Compound & System & Functional & Remark & Result \\
\hline
anatase TiO2 with 1 In for Ti and 1 V for Ti in 16 formula units & lowest arrangement found, stress-free, space group P1, the ideal anatase cell's axes a ≤ b & DFT-LDA & the same calculation in r2SCAN+rVV10 missed its lab check; the cell is polar, so this may be a frozen ferroelectric's response & polar soft-mode frequency ω$_{SM}$ along a 86 cm⁻¹; ω$_{soft}$ (E ∥ b) 253 cm⁻¹; soft-mode frequency (E ∥ c) 332 cm⁻¹; soft-mode share of the a-axis lattice permittivity 0.18; soft-mode share of the b-axis lattice permittivity 0.27; soft-mode fraction of the ionic dielectric constant along c 0.16 \\
NaCl-type MgO supercell (16 f.u.) with 1 Ga and 1 Li substituting for Mg & lowest-energy config. found, stress = 0, SG I4/mmm, pseudocubic a ≤ b ≤ c & DFT-LDA & the same calculation in r2SCAN+rVV10 missed its lab check & polar soft-mode frequency ω$_{SM}$ along a 374 cm⁻¹; ω$_{soft}$ (E ∥ b) 374 cm⁻¹; soft-mode frequency (E ∥ c) 372 cm⁻¹; soft-mode share of the a-axis lattice permittivity 0.15; soft-mode share of the b-axis lattice permittivity 0.15; soft-mode fraction of the ionic dielectric constant along c 0.18 \\
CaTiO$_3$ (perovskite, 8 f.u. cell, 1 Zn in place of Ca) & zero stress, Pm, pseudocubic a ≤ b ≤ c & DFT-LDA & the same calculation in r2SCAN+rVV10 missed its lab check; the perovskite cell's tilts and polarity may come from its cation order; the cell is polar, so this may be a frozen ferroelectric's response & polar soft-mode frequency ω$_{SM}$ along a 126 cm⁻¹; ω$_{soft}$ (E ∥ b) 131 cm⁻¹; soft-mode frequency (E ∥ c) 238 cm⁻¹; soft-mode share of the a-axis lattice permittivity 0.30; soft-mode share of the b-axis lattice permittivity 0.24; soft-mode fraction of the ionic dielectric constant along c 0.17 \\
Ruddlesden-Popper phase Sr$_3$Zr$_2$O$_7$ & (001)-oriented film, 0% biaxial strain, Cmc2₁, axes of the ideal RP cell with a ≤ b & GGA-PBEsol & the same calculation in r2SCAN+rVV10 missed its lab check; r2SCAN+rVV10 missed a lab check of how strain shifts anatase's soft mode & polar soft-mode frequency ω$_{SM}$ along a 94 cm⁻¹; ω$_{soft}$ (E ∥ b) 94 cm⁻¹; soft-mode share of the a-axis lattice permittivity 0.14; soft-mode share of the b-axis lattice permittivity 0.14; soft-mode fraction of the ionic dielectric constant along c 0.24 \\
perovskite SrHfO3 with 2 In for Hf and 1 O vacancy in 8 formula units & lowest arrangement found, stress-free, space group Pm, pseudocubic axes a ≤ b ≤ c & DFT-LDA & the same calculation in r2SCAN+rVV10 missed its lab check & polar soft-mode frequency ω$_{SM}$ along a 196 cm⁻¹; ω$_{soft}$ (E ∥ b) 256 cm⁻¹; soft-mode frequency (E ∥ c) 222 cm⁻¹; soft-mode share of the a-axis lattice permittivity 0.34; soft-mode share of the b-axis lattice permittivity 0.10; soft-mode fraction of the ionic dielectric constant along c 0.12 \\
PbTiO$_3$ (perovskite, 8 f.u. cell, 6 Zr in place of Ti) & single SQS, fully relaxed, space group Cc, pseudocubic a ≤ b ≤ c & DFT-LDA & the same calculation in r2SCAN+rVV10 missed its lab check; the cell is polar, so this may be a frozen ferroelectric's response & polar soft-mode frequency ω$_{SM}$ along a 76 cm⁻¹; ω$_{soft}$ (E ∥ b) 76 cm⁻¹; soft-mode frequency (E ∥ c) 90 cm⁻¹; soft-mode share of the a-axis lattice permittivity 0.29; soft-mode share of the b-axis lattice permittivity 0.29; soft-mode fraction of the ionic dielectric constant along c 0.16 \\
perovskite SrZrO$_3$ with 1 Y and 1 Ta both substituting for Zr per 8 formula units & lowest-energy config. found, stress = 0, SG P-1, pseudocubic a ≤ b ≤ c & r2SCAN+rVV10 & this method missed its lab check & polar soft-mode frequency ω$_{SM}$ along a 116 cm⁻¹; ω$_{soft}$ (E ∥ b) 93 cm⁻¹; soft-mode frequency (E ∥ c) 153 cm⁻¹; soft-mode share of the a-axis lattice permittivity 0.20; soft-mode share of the b-axis lattice permittivity 0.19; soft-mode fraction of the ionic dielectric constant along c 0.10 \\
perovskite (BaZrO$_3$)_8 cell with 1 O missing and Al occupying 2 of the Zr positions & lowest-total-energy arrangement found, relaxed lattice and positions, Amm2, c ≥ b ≥ a in pseudocubic axes & DFT-LDA & the same calculation in r2SCAN+rVV10 missed its lab check & polar soft-mode frequency ω$_{SM}$ along a 131 cm⁻¹; ω$_{soft}$ (E ∥ b) 131 cm⁻¹; soft-mode frequency (E ∥ c) 68 cm⁻¹; soft-mode share of the a-axis lattice permittivity 0.11; soft-mode share of the b-axis lattice permittivity 0.11; soft-mode fraction of the ionic dielectric constant along c 0.12 \\
perovskite SrTiO$_3$ with 4 Sr replaced by Ba and 4 Ti by Hf in a supercell of 8 formula units & single SQS, fully relaxed, space group Cc, pseudocubic a ≤ b ≤ c & r2SCAN+rVV10 & this method missed its lab check; omits the quantum motion that keeps real SrTiO3 non-polar & polar soft-mode frequency ω$_{SM}$ along a 79 cm⁻¹; ω$_{soft}$ (E ∥ b) 169 cm⁻¹; soft-mode frequency (E ∥ c) 169 cm⁻¹; soft-mode share of the a-axis lattice permittivity 0.18; soft-mode share of the b-axis lattice permittivity 0.13; soft-mode fraction of the ionic dielectric constant along c 0.13 \\
perovskite BaZrO$_3$ supercell of 8 formula units with 1 Zr replaced by Ga and 1 H added interstitially & zero-stress geometry in P1, lowest-energy atomic arrangement found, axes chosen so that a$_{pc}$ ≤ b$_{pc}$ ≤ c$_{pc}$ & DFT-LDA & the same calculation in r2SCAN+rVV10 missed its lab check & polar soft-mode frequency ω$_{SM}$ along a 118 cm⁻¹; ω$_{soft}$ (E ∥ b) 131 cm⁻¹; soft-mode frequency (E ∥ c) 108 cm⁻¹; soft-mode share of the a-axis lattice permittivity 0.19; soft-mode share of the b-axis lattice permittivity 0.18; soft-mode fraction of the ionic dielectric constant along c 0.18 \\